| compound | space group | system | functional | result |
|---|---|---|---|---|
| Mg2GeSiN4 | Pmn21, orthorhombic | interstitial O atom (O(i)) | the study of a defect (r2SCAN, against HSE06's band edges) | ΔHf of the defect at EF = E_VBM + Eg/2 in its most favorable growth limit 4.90 eV; midgap interstitial formation energy E_form relative to the elemental phase -0.17 eV |
| ZnTa2O6 | Pbcn | interstitial Si | the study of a defect (r2SCAN, against HSE06's band edges, with one trapped carrier's self-interaction removed) | ΔHf of the defect at EF = E_VBM + Eg/2 in its most favorable growth limit -2.34 eV; midgap interstitial formation energy E_form relative to the elemental phase -4.39 eV |
| Ag2BeSiS4 | I-4, tetragonal | interstitial N atom (N(i)) | the study of a defect (r2SCAN, against HSE06's band edges) | ΔHf of the defect at EF = E_VBM + Eg/2 in its most favorable growth limit 3.15 eV; midgap interstitial formation energy E_form relative to the elemental phase 2.12 eV |
| InP | - | substitutional Pd on the In site (PdIn) | the study of a defect (r2SCAN+rVV10, against HSE06's band edges) | ΔHf of the defect at EF = E_VBM + Eg/2 in its most favorable growth limit 2.53 eV |
| Cd2Sn2SbAs3 | C2 | Si on Sb's site | the study of a defect (r2SCAN+rVV10, against HSE06's band edges) | ΔHf of the defect at EF = E_VBM + Eg/2 in its most favorable growth limit 1.15 eV; ΔHf of the defect at EF = E_VBM + Eg/2 on its energetically preferred site, in its most favorable growth limit 1.15 eV |
| Ca2MgO3 | P-3m1, trigonal | Mg-site vacancy (VMg) | the study of a defect (r2SCAN, against HSE06's band edges, with one trapped carrier's self-interaction removed) | ΔHf of the defect at EF = E_VBM + Eg/2 in its most favorable growth limit 0.41 eV |
| 3R-MoSe2 | R3m, rhombohedral | Se self-interstitial (Se(i)) | the study of a defect (r2SCAN+rVV10, against HSE06's band edges) | ΔHf of the defect at EF = E_VBM + Eg/2 in its most favorable growth limit 3.53 eV; midgap interstitial formation energy E_form relative to the elemental phase 3.53 eV |
| Zr3O3N2 | Cmcm, orthorhombic | interstitial Cu atom (Cu(i)) | the study of a defect (r2SCAN, against HSE06's band edges) | ΔHf of the defect at EF = E_VBM + Eg/2 in its most favorable growth limit 1.21 eV; midgap interstitial formation energy E_form relative to the elemental phase 1.21 eV |
| Sr3Ga2O6 | I4/mmm, tetragonal | interstitial Na atom (Na(i)) | the study of a defect (r2SCAN, against HSE06's band edges) | ΔHf of the defect at EF = E_VBM + Eg/2 in its most favorable growth limit 1.03 eV; midgap interstitial formation energy E_form relative to the elemental phase 0.40 eV |
| CaGa2S4 | P21/c | Zn on Ga's site | the study of a defect (r2SCAN, against HSE06's band edges, with one trapped carrier's self-interaction removed) | ΔHf of the defect at EF = E_VBM + Eg/2 in its most favorable growth limit 0.29 eV |
| Mg2Si2As3P | C2, monoclinic | substitutional Ga on the Si site (GaSi) | the study of a defect (r2SCAN, against HSE06's band edges) | ΔHf of the defect at EF = E_VBM + Eg/2 in its most favorable growth limit 0.55 eV; ΔHf of the defect at EF = E_VBM + Eg/2 on its energetically preferred site, in its most favorable growth limit 0.55 eV |
| Al2SnO5 | Cmcm, orthorhombic | substitutional Ni on the Al site (NiAl) | the study of a defect (r2SCAN, against HSE06's band edges) | ΔHf of the defect at EF = E_VBM + Eg/2 in its most favorable growth limit 0.87 eV |
| β-GaS | P63/mmc, hexagonal | interstitial Na atom (Na(i)) | the study of a defect (r2SCAN+rVV10, against HSE06's band edges) | ΔHf of the defect at EF = E_VBM + Eg/2 in its most favorable growth limit 0.52 eV; midgap interstitial formation energy E_form relative to the elemental phase -1.01 eV |
| Cd5SeS4 | R3m, rhombohedral | substitutional N on the S site (NS) | the study of a defect (r2SCAN+rVV10, against HSE06's band edges, with one trapped carrier's self-interaction removed) | ΔHf of the defect at EF = E_VBM + Eg/2 in its most favorable growth limit 2.87 eV |
| CdSb2 | I4122, tetragonal | interstitial P atom (P(i)) | the study of a defect (r2SCAN+rVV10, against HSE06's band edges) | ΔHf of the defect at EF = E_VBM + Eg/2 in its most favorable growth limit 0.94 eV; midgap interstitial formation energy E_form relative to the elemental phase 0.75 eV |
| Sc2TiO5 | Cmc21, orthorhombic | substitutional Ca on the Sc site (CaSc) | the study of a defect (r2SCAN, against HSE06's band edges, with one trapped carrier's self-interaction removed) | ΔHf of the defect at EF = E_VBM + Eg/2 in its most favorable growth limit 1.25 eV |